First-principles data

Formula  Space group  Case  Functional  Result
CaMg<sub>2</sub>Sb<sub>2</sub>  P-3m1  temperature: 300, grain: 50  r2SCAN  highest principal lattice thermal conductivity (LTC) at 300 K from an r2SCAN phonon BTE calculation 5.56 W/m·K; lattice contribution to the thermal conductivity at 300 K (directional average, single isotope per element, r2SCAN + BTE) 5.37 W/m·K; relative weight of four-phonon processes in the scattering of heat-conducting phonons at 300 K (r2SCAN Boltzmann transport) 7 %; r2SCAN BTE mean free path Λ<sub>50</sub> at 50% thermal conductivity accumulation at 300 K 43.9 nm; κ<sub>L</sub>/κ<sub>L</sub>,bulk for a grain size of 50 nm (r2SCAN, 300 K) 51 %
CaHgSn<sub>2</sub>O<sub>6</sub>  Pmn2<sub>1</sub>  temperature: 300  r2SCAN  highest principal lattice thermal conductivity (LTC) at 300 K from an r2SCAN phonon BTE calculation 2.80 W/m·K; lowest directional κ<sub>L</sub> at 300 K (r2SCAN, phonon BTE) 2.57 W/m·K; r2SCAN Boltzmann-transport lattice thermal conductivity anisotropy (highest/lowest direction) at 300 K 1.09; lattice contribution to the thermal conductivity at 300 K (directional average, single isotope per element, r2SCAN + BTE) 2.73 W/m·K; average frequency-normalised phonon broadening at 300 K at the r2SCAN level 2.8 %; relative coherence contribution to the lattice thermal conductivity at 300 K (BTE, r2SCAN) 20 %
spinel MgRh<sub>2</sub>O<sub>4</sub>  -  temperature: 300  r2SCAN  highest principal lattice thermal conductivity (LTC) at 300 K from an r2SCAN phonon BTE calculation 55.93 W/m·K; lattice contribution to the thermal conductivity at 300 K (directional average, single isotope per element, r2SCAN + BTE) 56.22 W/m·K; relative weight of four-phonon processes in the scattering of heat-conducting phonons at 300 K (r2SCAN Boltzmann transport) 3 %; r2SCAN BTE mean free path Λ<sub>50</sub> at 50% thermal conductivity accumulation at 300 K 206.2 nm
spinel CdRh<sub>2</sub>O<sub>4</sub>  -  -  r2SCAN  highest principal lattice thermal conductivity (LTC) at 300 K from an r2SCAN phonon BTE calculation 25.18 W/m·K; r2SCAN BTE mean free path Λ<sub>50</sub> at 50% thermal conductivity accumulation at 300 K 114.0 nm; lattice contribution to the thermal conductivity at 300 K (directional average, single isotope per element, r2SCAN + BTE) 25.48 W/m·K; relative weight of four-phonon processes in the scattering of heat-conducting phonons at 300 K (r2SCAN Boltzmann transport) 4 %
PbSn<sub>2</sub>O<sub>6</sub>  Cm  temperature: 300  r2SCAN  highest principal lattice thermal conductivity (LTC) at 300 K from an r2SCAN phonon BTE calculation 25.38 W/m·K; lattice thermal conductivity along the least conductive direction at 300 K (r2SCAN) 8.37 W/m·K; κ<sub>L</sub>,max/κ<sub>L</sub>,min (r2SCAN, 300 K) 3.0; lattice contribution to the thermal conductivity at 300 K (directional average, single isotope per element, r2SCAN + BTE) 15.07 W/m·K; average frequency-normalised phonon broadening at 300 K at the r2SCAN level 1.1 %; relative coherence contribution to the lattice thermal conductivity at 300 K (BTE, r2SCAN) 1 %
body-centered orthorhombic beryllium dihydride  -  temperature: 300  r2SCAN  highest principal lattice thermal conductivity (LTC) at 300 K from an r2SCAN phonon BTE calculation 18.69 W/m·K; lattice contribution to the thermal conductivity at 300 K (directional average, single isotope per element, r2SCAN + BTE) 15.95 W/m·K; relative weight of four-phonon processes in the scattering of heat-conducting phonons at 300 K (r2SCAN Boltzmann transport) 33 %; r2SCAN BTE mean free path Λ<sub>50</sub> at 50% thermal conductivity accumulation at 300 K 34.6 nm; κ<sub>L</sub> along a at 300 K (BTE, r2SCAN) 16.84 W/m·K; lattice contribution to the thermal conductivity along b at 300 K (Boltzmann transport, r2SCAN meta-GGA) 12.29 W/m·K
Sr<sub>2</sub>LaAlO<sub>5</sub>  Pna2<sub>1</sub>  temperature: 300  r2SCAN  highest principal lattice thermal conductivity (LTC) at 300 K from an r2SCAN phonon BTE calculation 1.98 W/m·K; lattice contribution to the thermal conductivity at 300 K (directional average, single isotope per element, r2SCAN + BTE) 1.81 W/m·K; relative weight of four-phonon processes in the scattering of heat-conducting phonons at 300 K (r2SCAN Boltzmann transport) 11 %; r2SCAN BTE mean free path Λ<sub>50</sub> at 50% thermal conductivity accumulation at 300 K 18.2 nm
beta-PtO2  Pnnm  temperature: 300  r2SCAN  highest principal lattice thermal conductivity (LTC) at 300 K from an r2SCAN phonon BTE calculation 192.20 W/m·K; lattice thermal conductivity along the least conductive direction at 300 K (r2SCAN) 88.59 W/m·K; κ<sub>L</sub>,max/κ<sub>L</sub>,min (r2SCAN, 300 K) 2.2; lattice contribution to the thermal conductivity at 300 K (directional average, single isotope per element, r2SCAN + BTE) 129.26 W/m·K; average frequency-normalised phonon broadening at 300 K at the r2SCAN level 0.3 %; relative coherence contribution to the lattice thermal conductivity at 300 K (BTE, r2SCAN) 0.0 %
Pr<sub>4</sub>O<sub>4</sub>TeSe  P4/mmm  temperature: 300  r2SCAN  highest principal lattice thermal conductivity (LTC) at 300 K from an r2SCAN phonon BTE calculation 6.72 W/m·K; lattice contribution to the thermal conductivity at 300 K (directional average, single isotope per element, r2SCAN + BTE) 5.12 W/m·K; relative weight of four-phonon processes in the scattering of heat-conducting phonons at 300 K (r2SCAN Boltzmann transport) 13 %; r2SCAN BTE mean free path Λ<sub>50</sub> at 50% thermal conductivity accumulation at 300 K 7.0 nm
double perovskite Ba<sub>2</sub>ScNbO<sub>6</sub>  Fm-3m  -  r2SCAN  highest principal lattice thermal conductivity (LTC) at 300 K from an r2SCAN phonon BTE calculation 6.96 W/m·K; r2SCAN BTE mean free path Λ<sub>50</sub> at 50% thermal conductivity accumulation at 300 K 14.3 nm; lattice contribution to the thermal conductivity at 300 K (directional average, single isotope per element, r2SCAN + BTE) 6.97 W/m·K; relative weight of four-phonon processes in the scattering of heat-conducting phonons at 300 K (r2SCAN Boltzmann transport) 8 %
alpha-Ga2O3  R-3c  temperature: 300  r2SCAN  highest principal lattice thermal conductivity (LTC) at 300 K from an r2SCAN phonon BTE calculation 16.98 W/m·K; lowest directional κ<sub>L</sub> at 300 K (r2SCAN, phonon BTE) 14.19 W/m·K; r2SCAN Boltzmann-transport lattice thermal conductivity anisotropy (highest/lowest direction) at 300 K 1.20; lattice contribution to the thermal conductivity at 300 K (directional average, single isotope per element, r2SCAN + BTE) 15.24 W/m·K; average frequency-normalised phonon broadening at 300 K at the r2SCAN level 2.0 %; relative coherence contribution to the lattice thermal conductivity at 300 K (BTE, r2SCAN) 4 %
Ca<sub>6</sub>PbSBr<sub>6</sub>Cl<sub>6</sub>  R-3  temperature: 300  r2SCAN  highest principal lattice thermal conductivity (LTC) at 300 K from an r2SCAN phonon BTE calculation 0.94 W/m·K; lowest directional κ<sub>L</sub> at 300 K (r2SCAN, phonon BTE) 0.77 W/m·K; r2SCAN Boltzmann-transport lattice thermal conductivity anisotropy (highest/lowest direction) at 300 K 1.23; lattice contribution to the thermal conductivity at 300 K (directional average, single isotope per element, r2SCAN + BTE) 0.83 W/m·K; average frequency-normalised phonon broadening at 300 K at the r2SCAN level 3.4 %; r2SCAN coherence fraction κ<sub>C</sub>/(κ<sub>P</sub> + κ<sub>C</sub>) at 300 K 23 %
Tl<sub>4</sub>Al<sub>3</sub>Si<sub>3</sub>O<sub>12</sub>Cl  P-43n  temperature: 300  r2SCAN  highest principal lattice thermal conductivity (LTC) at 300 K from an r2SCAN phonon BTE calculation 1.38 W/m·K; lattice contribution to the thermal conductivity at 300 K (directional average, single isotope per element, r2SCAN + BTE) 1.38 W/m·K; relative weight of four-phonon processes in the scattering of heat-conducting phonons at 300 K (r2SCAN Boltzmann transport) 12 %; r2SCAN BTE mean free path Λ<sub>50</sub> at 50% thermal conductivity accumulation at 300 K 2.5 nm
CsZnF<sub>3</sub> (cesium trifluorozincate)  P6<sub>3</sub>/mmc  temperature: 300  r2SCAN  highest principal lattice thermal conductivity (LTC) at 300 K from an r2SCAN phonon BTE calculation 5.06 W/m·K; lattice thermal conductivity along the least conductive direction at 300 K (r2SCAN) 0.79 W/m·K; κ<sub>L</sub>,max/κ<sub>L</sub>,min (r2SCAN, 300 K) 6.4; lattice contribution to the thermal conductivity at 300 K (directional average, single isotope per element, r2SCAN + BTE) 2.29 W/m·K; mean phonon Γ/ω at 300 K (r2SCAN BTE) 6.4 %; r2SCAN BTE mean free path Λ<sub>50</sub> at 50% thermal conductivity accumulation at 300 K 9.0 nm
β-Li3PO4  Pmn21  temperature: 300  r2SCAN  highest principal lattice thermal conductivity (LTC) at 300 K from an r2SCAN phonon BTE calculation 19.83 W/m·K; lattice contribution to the thermal conductivity at 300 K (directional average, single isotope per element, r2SCAN + BTE) 16.63 W/m·K; relative weight of four-phonon processes in the scattering of heat-conducting phonons at 300 K (r2SCAN Boltzmann transport) 6 %; r2SCAN BTE mean free path Λ<sub>50</sub> at 50% thermal conductivity accumulation at 300 K 52.5 nm
TaBO4  I41/amd  temperature: 300  r2SCAN  highest principal lattice thermal conductivity (LTC) at 300 K from an r2SCAN phonon BTE calculation 52.06 W/m·K; lattice contribution to the thermal conductivity at 300 K (directional average, single isotope per element, r2SCAN + BTE) 46.25 W/m·K; relative weight of four-phonon processes in the scattering of heat-conducting phonons at 300 K (r2SCAN Boltzmann transport) 2 %; r2SCAN BTE mean free path Λ<sub>50</sub> at 50% thermal conductivity accumulation at 300 K 186.4 nm